formula	case	functional	remark	result
amorphous Ta2O5 with 4.7 OH per nm²	H2O adsorbed on a full inhibitor layer of (dimethylamino)trimethylsilane (bound by SiMe3(NMe2) + H* → SiC3H9* + C2H7N; 3.9 per nm²), 1.27 nm² cell	transition-state theory on optB88-vdW//r2SCAN+rVV10	r2SCAN+rVV10 missed its lab check on layers' densities and losses; one patch of a glass that a learned potential made; the slab has a lower form	activation energy of non-dissociative desorption at 250 °C (Arrhenius) 0.63 eV; log10 of the rate constant for non-dissociative desorption in s⁻¹ at 150 °C 9.0; log10 of the rate constant for non-dissociative desorption in s⁻¹ at 250 °C 10.4; log10 of the rate constant for non-dissociative desorption in s⁻¹ at 350 °C 11.4; log10 of the rate constant for non-dissociative desorption in s⁻¹ at 450 °C 12.0
amorphous Al2O3 with 7.2 OH/nm²	bis(cyclopentadienyl)ruthenium adsorbed, 1.11 nm² cell	transition-state theory on HSE06-D3(BJ)//r2SCAN+rVV10	not checked against measurements; one patch of a glass that a learned potential made; the slab has a lower form	activation energy of non-dissociative desorption at 250 °C (Arrhenius) 0.88 eV; log10 of the rate constant for non-dissociative desorption in s⁻¹ at 150 °C 5.9; log10 of the rate constant for non-dissociative desorption in s⁻¹ at 250 °C 7.9; log10 of the rate constant for non-dissociative desorption in s⁻¹ at 350 °C 9.3; log10 of the rate constant for non-dissociative desorption in s⁻¹ at 450 °C 10.2
amorphous HfO2 with 6.7 OH per nm²	tricarbonyl(2,3-dimethylbutadiene)ruthenium adsorbed, 1.19 nm² cell	transition-state theory on HSE06-D3(BJ)//r2SCAN+rVV10	not checked against measurements; one patch of a glass that a learned potential made	activation energy of non-dissociative desorption at 250 °C (Arrhenius) 1.20 eV; log10 of the rate constant for non-dissociative desorption in s⁻¹ at 150 °C 4.1; log10 of the rate constant for non-dissociative desorption in s⁻¹ at 250 °C 6.8; log10 of the rate constant for non-dissociative desorption in s⁻¹ at 350 °C 8.6; log10 of the rate constant for non-dissociative desorption in s⁻¹ at 450 °C 9.9
amorphous Si3N4 with 4.3 NH2 and 4.3 NH per nm², carrying the product of Mo(CO)6 → Mo(CO)5* + CO	H2 adsorbed, 1.16 nm² cell	transition-state theory on ωB97M-V//r2SCAN+rVV10	not checked against measurements; one patch of a glass that a learned potential made; the slab has a lower form	activation energy of non-dissociative desorption at 250 °C (Arrhenius) 0.03 eV; log10 of the rate constant for non-dissociative desorption in s⁻¹ at 150 °C 12.5; log10 of the rate constant for non-dissociative desorption in s⁻¹ at 250 °C 12.6; log10 of the rate constant for non-dissociative desorption in s⁻¹ at 350 °C 12.6; log10 of the rate constant for non-dissociative desorption in s⁻¹ at 450 °C 12.6
W(110) with a (2×1) overlayer of 0.5 ML O in threefold hollow sites	tetrakis(dimethylamido)hafnium adsorbed, 1.13 nm² cell	transition-state theory on rev-vdW-DF2//r2SCAN+rVV10	not checked against measurements; the adsorbed molecule has a nearly broken bond	activation energy of non-dissociative desorption at 250 °C (Arrhenius) 2.31 eV; log10 of the rate constant for non-dissociative desorption in s⁻¹ at 150 °C -3.4; log10 of the rate constant for non-dissociative desorption in s⁻¹ at 250 °C 1.8; log10 of the rate constant for non-dissociative desorption in s⁻¹ at 350 °C 5.4; log10 of the rate constant for non-dissociative desorption in s⁻¹ at 450 °C 7.9
H/O/TiN(111) with a full O layer on the next-layer N sites and an H:O ratio of 1:3, H sitting on O	(cyclopentadienyl)trimethoxohafnium adsorbed, 0.93 nm² cell	transition-state theory on rev-vdW-DF2//r2SCAN+rVV10	not checked against measurements; crowded by its periodic images	activation energy of non-dissociative desorption at 250 °C (Arrhenius) 1.35 eV; log10 of the rate constant for non-dissociative desorption in s⁻¹ at 150 °C 6.0; log10 of the rate constant for non-dissociative desorption in s⁻¹ at 250 °C 9.1; log10 of the rate constant for non-dissociative desorption in s⁻¹ at 350 °C 11.1; log10 of the rate constant for non-dissociative desorption in s⁻¹ at 450 °C 12.6
amorphous SiO2 with 4.1 OH/nm²	W(CO)6 adsorbed on a full inhibitor layer of (dimethylamino)trimethylsilane (bound by SiMe3(NMe2) + H* → SiC3H9* + C2H7N; 2.8 per nm²), less one molecule per cell,, 1.45 nm² cell	transition-state theory on r2SCAN+rVV10	not checked against measurements; one patch of a glass that a learned potential made; the slab has a lower form; with estimated vibrations	activation energy of non-dissociative desorption at 250 °C (Arrhenius) 0.50 eV; log10 of the prefactor of molecular desorption in s⁻¹ at 250 °C 16.5; log10 of the rate constant for non-dissociative desorption in s⁻¹ at 150 °C 10.6; log10 of the rate constant for non-dissociative desorption in s⁻¹ at 250 °C 11.7; log10 of the rate constant for non-dissociative desorption in s⁻¹ at 350 °C 12.5
clean (110) facet of Mo	MoO2Br2 adsorbed on a full inhibitor layer of acetylacetone (enol) (bound by Hacac → C5H7O2* + ½ H2; 3.3 per nm²), less one molecule per cell,, 1.54 nm² cell	transition-state theory on rev-vdW-DF2//r2SCAN+rVV10	not checked against measurements; with estimated vibrations	activation energy of non-dissociative desorption at 400 °C (Arrhenius) 3.92 eV; log10 of the rate constant for non-dissociative desorption in s⁻¹ at 250 °C -19.6; log10 of the rate constant for non-dissociative desorption in s⁻¹ at 400 °C -11.2; log10 of the rate constant for non-dissociative desorption in s⁻¹ at 550 °C -5.8
clean (0001) facet of Ru	MoO2Cl2 adsorbed on a full inhibitor layer of acetic acid (bound by AcOH → C2H3O2* + ½ H2; 7.6 per nm²), 1.57 nm² cell	transition-state theory on rev-vdW-DF2//r2SCAN+rVV10	not checked against measurements; the adsorbed precursor is ionized, so this holds only at about one per cell; with estimated vibrations	activation energy of non-dissociative desorption at 400 °C (Arrhenius) 0.50 eV; log10 of the rate constant for non-dissociative desorption in s⁻¹ at 250 °C 11.6; log10 of the rate constant for non-dissociative desorption in s⁻¹ at 400 °C 12.7
hydroxylated m-ZrO2(-111) with 4.5 × 10¹⁴ bridging OH/cm²	bis(ethylcyclopentadienyl)ruthenium adsorbed on a full inhibitor layer of trimethoxy(propyl)silane (bound by Si(nPr)(OMe)3 + H* → SiC5H13O2* + CH4O; 2.3 per nm²), 1.33 nm² cell	transition-state theory on HSE06-D3(BJ)//r2SCAN+rVV10	not checked against measurements; with estimated vibrations	activation energy of non-dissociative desorption at 250 °C (Arrhenius) 0.67 eV; log10 of the rate constant for non-dissociative desorption in s⁻¹ at 150 °C 10.3; log10 of the rate constant for non-dissociative desorption in s⁻¹ at 250 °C 11.8; log10 of the rate constant for non-dissociative desorption in s⁻¹ at 350 °C 12.8
bare Cu(111)	HfCl4 adsorbed on a full inhibitor layer of 3-hexyne (bound by hexyne → C6H9* + ½ H2; 2.7 per nm²), less one molecule per cell,, 1.48 nm² cell	transition-state theory on r2SCAN+rVV10	not checked against measurements; with estimated vibrations	activation energy of non-dissociative desorption at 250 °C (Arrhenius) 1.51 eV; log10 of the prefactor of molecular desorption in s⁻¹ at 250 °C 16.8; log10 of the rate constant for non-dissociative desorption in s⁻¹ at 150 °C -1.2; log10 of the rate constant for non-dissociative desorption in s⁻¹ at 250 °C 2.3; log10 of the rate constant for non-dissociative desorption in s⁻¹ at 350 °C 4.6
amorphous TiO2 with 4.1 OH per nm²	(dimethylamino)trimethylsilane adsorbed, 1.46 nm² cell	transition-state theory on ωB97M-V//r2SCAN+rVV10	not checked against measurements; one patch of a glass that a learned potential made	activation energy of non-dissociative desorption at 250 °C (Arrhenius) 1.15 eV; log10 of the rate constant for non-dissociative desorption in s⁻¹ at 150 °C 5.4; log10 of the rate constant for non-dissociative desorption in s⁻¹ at 250 °C 8.1; log10 of the rate constant for non-dissociative desorption in s⁻¹ at 350 °C 9.8; log10 of the rate constant for non-dissociative desorption in s⁻¹ at 450 °C 11.1
Cu2O(100) with 5.6×10¹⁴ cm⁻² bridging OH (copper native oxide model)	bis(ethylcyclopentadienyl)ruthenium adsorbed on a full inhibitor layer of butylphosphonic acid (bound by BuPO3H2 + OH* → PC4H10O3* + H2O; 5.6 per nm²), less one molecule per cell,, 1.43 nm² cell	transition-state theory on HSE06-D3(BJ)//r2SCAN+rVV10	not checked against measurements; the reference layer relaxed to a lower form; with estimated vibrations	activation energy of non-dissociative desorption at 250 °C (Arrhenius) 0.59 eV; log10 of the rate constant for non-dissociative desorption in s⁻¹ at 150 °C 11.1; log10 of the rate constant for non-dissociative desorption in s⁻¹ at 250 °C 12.5
amorphous WO3 with 4.1 OH/nm² (model of the native oxide on W)	MoCl5 adsorbed on a full inhibitor layer of bis(dimethylamino)dimethylsilane (bound by SiMe2(NMe2)2 + 2 H* → SiC4H13N* + C2H7N; 2.0 per nm²), less one molecule per cell,, 1.46 nm² cell	transition-state theory on optB88-vdW//r2SCAN+rVV10	not checked against measurements; one patch of a glass that a learned potential made; with estimated vibrations	activation energy of non-dissociative desorption at 400 °C (Arrhenius) 1.79 eV; log10 of the rate constant for non-dissociative desorption in s⁻¹ at 250 °C 0.0; log10 of the rate constant for non-dissociative desorption in s⁻¹ at 400 °C 3.9; log10 of the rate constant for non-dissociative desorption in s⁻¹ at 550 °C 6.3
bare (001) face of TiSi2 in the C54 structure (Strukturbericht notation)	HfI4 adsorbed, 1.57 nm² cell	transition-state theory on rev-vdW-DF2//r2SCAN+rVV10	not checked against measurements; the slab has a lower form	activation energy of non-dissociative desorption at 250 °C (Arrhenius) 4.50 eV; log10 of the rate constant for non-dissociative desorption in s⁻¹ at 150 °C -34.9; log10 of the rate constant for non-dissociative desorption in s⁻¹ at 250 °C -24.6; log10 of the rate constant for non-dissociative desorption in s⁻¹ at 350 °C -17.7; log10 of the rate constant for non-dissociative desorption in s⁻¹ at 450 °C -12.7